r²SCAN run on FeRhTi4 (P4/mmm, no. 123) finished: lattice constant a = 3.018 Å, lattice constant c = 9.674 Å, density = 6.598 g/cm³, mean distance to the nearest neighbour = 2.620 Å
PBEsol run on FePd8 (I4/mmm, no. 139), spins alternating (110) planes finished: volume = 14.3 Å³/atom